First-principles data

MoAlO2 [R-3m], at a pressure of 16 GPa | DFT-r2SCAN | relative volume variation -6.329 %
C5H9NO3S [P1], at a pressure of 3 GPa | r²SCAN+D3(BJ) | relative volume variation -11.95 %
AgPbOBr [P4/nmm], at a pressure of 3 GPa | r²SCAN+rVV10 | relative volume variation -11.83 %
Hf2Sn3S6Se4 [P3m1], at a pressure of 1 GPa | HSE06+D3 | relative volume variation -4.148 %